Simulation summary

TaMo2SiC4 (P3m1) / HSE (remark: doubtful: it includes the strain energy of another functional's geometry) / formation energy per atom: 0.23 eV atom⁻¹